Simulation summary

## GaGe (No. 119)
PBE results
ΔE_f: 0.13 eV per atom

## GeS₄Sb₂ (No. 119)
LAK results
remark: doubtful: it includes the strain energy of another functional's geometry
ΔE_f: -0.07 eV per atom

## AgAl₆Cu₅ (No. 47)
PBEsol results
ΔE_f: -0.14 eV per atom

## magnesium hafnate (MgHfO₃) (No. 160)
vdW-DF-cx results
remark: doubtful: it includes the strain energy of another functional's geometry
ΔE_f: -3.01 eV per atom

## O₆Pb₂PdZn (No. 146)
SevenNet-0 (machine-learned potential) results
ΔE_f: -0.87 eV per atom

## As₂Ca₃Hg₃P (No. 174)
PBEsol+D3(BJ) results
remark: doubtful: it includes the strain energy of another functional's geometry
ΔE_f: -0.65 eV per atom

## PdWS3Se (P3m1)
rev-vdW-DF2 results
ΔE_f: -0.41 eV per atom

## GeSc₂Se₂Te₂ (No. 44)
PBEsol results
ΔE_f: -1.04 eV per atom

## ordered Ru₂Si₀.₅Ge₀.₅ (No. 187)
PET-OMat-S (machine-learned potential) results
ΔE_f: -0.02 eV per atom

## Ca₂O₆SnTi (No. 123)
LAK results
remark: doubtful: it includes the strain energy of another functional's geometry
ΔE_f: -2.91 eV per atom

## Nb₂P₃Ta (No. 65)
MACE-MPA-0 (machine-learned potential) results
ΔE_f: -0.65 eV per atom

## O₆Pb₂RuZr (No. 87)
PBEsol results
ΔE_f: -1.82 eV per atom

## Hg₂MgSeTe₂ (No. 156)
PET-MAD-S 1.6 (machine-learned potential) results
ΔE_f: -0.54 eV per atom

## Al₂B₃N₅ (No. 160)
LDA results
remark: doubtful: it includes the strain energy of another functional's geometry
ΔE_f: -1.36 eV per atom

## marcasite-type cobalt diarsenide
LDA results
ΔE_f: -0.34 eV per atom
experimental value: formation enthalpy = -22 kcal/mol (marcasite, 298 K)

## Se₈Sn₃W (No. 164)
r2SCAN+rVV10+SOC results
remark: doubtful: it includes the strain energy of another functional's geometry
ΔE_f: -0.32 eV per atom

## HfNbTiN3 (Imm2)
PBE results
remark: doubtful: it includes the strain energy of another functional's geometry
ΔE_f: -1.60 eV per atom

## Sn5C2Ge3 (I-4m2)
PBE results
ΔE_f: 0.54 eV per atom

## ordered LaPd₂Ga₁.₅Al₁.₅ (No. 191)
revPBE results
remark: doubtful: it includes the strain energy of another functional's geometry
ΔE_f: -0.77 eV per atom

## Ga2B2N3As (Pmm2)
PET-OMAD-S (machine-learned potential) results
remark: doubtful: it includes the strain energy of another functional's geometry
ΔE_f: 0.01 eV per atom

## InGaNAs (R3m)
MACE-MPA-0 (machine-learned potential) results
ΔE_f: -0.10 eV per atom

## ordered W₀.₅Mo₀.₅N (No. 12)
revPBE results
remark: doubtful: it includes the strain energy of another functional's geometry
ΔE_f: -0.37 eV per atom

## AsInK₂ (No. 194)
PET-MAD-S 1.6 (machine-learned potential) results
ΔE_f: -0.30 eV per atom

## zinc tin nitride (ZnSnN₂) (No. 156)
PBE results
ΔE_f: 0.17 eV per atom

## zirconium monosilicide (ZrSi) (No. 225)
SevenNet-l3i5 (machine-learned potential) results
ΔE_f: -0.70 eV per atom
experimental value: ZrSi (phase not stated): formation enthalpy = -148 kJ/mol, or -0.767 eV/atom

## aluminum oxide (Al₂O₃) (No. 62)
PBE results
ΔE_f: -2.74 eV per atom
experimental value: Al2O3 (alpha, R-3c): formation enthalpy = -400 kcal/mol (298 K)

## ordered Mg₀.₅Zn₀.₅O (No. 8)
PBEsol results
remark: doubtful: it includes the strain energy of another functional's geometry
ΔE_f: -2.13 eV per atom

## Al₃GaIn₂N₆ (No. 8)
PBE+D3 results
remark: doubtful: it includes the strain energy of another functional's geometry
ΔE_f: -0.87 eV per atom

## LiAgNiTe2 (C2/m)
PBE results
remark: doubtful: it includes the strain energy of another functional's geometry
ΔE_f: -0.06 eV per atom

## CMo₂N₂Nb (No. 156)
r2SCAN results
remark: doubtful: it includes the strain energy of another functional's geometry
ΔE_f: -0.63 eV per atom

## Mg₃SeTe₂ (No. 156)
r2SCAN+D3(BJ) results
ΔE_f: -1.15 eV per atom

## AgMnP (No. 189)
PBE results
remark: not the ground state
ΔE_f: 0.16 eV per atom